Computed values

r²SCAN+rVV10//rev-vdW-DF2 gives RhCl3 on O-precovered Rh(111) (9.9 O/nm²) (1.01 nm² cell) (remark: the same calculation in rev-vdW-DF2 missed its lab check on clean surfaces; the layer rearranges into a higher form than its reference, and a lower one may exist; the search may have missed a lower arrangement of the layer; the slab's lower magnetic state isn't used) a chemisorption or physisorption energy (negative if bound) of -2.77 eV. r²SCAN+rVV10 predicts that ZrO$_{2}$:Si,Ti (3.12 and 3.12 cat%, respectively) in the monoclinic P21/c phase (stress-free, Zr$_{30}$SiTiO$_{64}$ SQS supercell, one configuration) has an orientationally averaged static dielectric constant, clamped cell of 20.1, a lowest eigenvalue of the clamped static dielectric tensor of 16.4, an intermediate principal static dielectric constant at constant strain of 20.6 and a maximum principal value of the clamped static dielectric tensor (constant strain) of 23.2.